Q: What does PBEsol give for CeZn2Al2 in I4/mmm?
A: The density of states within about 0.4 eV of the Fermi level is 2.072 states/eV per atom, the spin polarisation near the Fermi level is 49.54 % and the largest spin moment on one atom is 0.594 μB.

Q: What does HISS give for vanadium replacing Zr in K2Li2Te4Zr in C222 (1 of 4 replaced)?
A: The net spin moment of the cell is 1 μB and the largest spin moment on one atom is 1.604 μB.

Task: estimate the r2SCAN result for a Hf(Ti) center (site 2 of 2) in Al5MoTi2 in P4/mmm (1 of 8 replaced).
Answer: lattice constant a 3.889 Å, lattice constant c 8.243 Å, mean distance from the doped site to its 12 nearest neighbours 2.840 Å and change in volume per atom 1.034 %

Q: What does PBEsol give for an ordered Mg0.5Zn0.5S(110) slab in I-42d (3.9 Å thick layer)?
A: The surface energy is 0.48 J/m2.

Q: What does HSE06 give for AgIrO6Pd2 in R3?
A: The formation energy is -0.21 eV/atom.

Q: What does LDA give for a Ba(Rb) center in AuC2Rb in P4/mmm (1 of 8 replaced) (remark: doubtful: it includes the strain energy of another functional's geometry)?
A: The substitution energy is -1.23 eV.

Q: What does HSE06 give for a Ca4Se5Y(110) slab in I4/m (13.0 Å thick layer)?
A: The calculated band gap is 0.00 eV.

Task: estimate the vdW-DF2 result for a Cd2HgS3(010) slab in Cmc21 (10.8 Å thick layer).
Answer: ionization potential 6.00 eV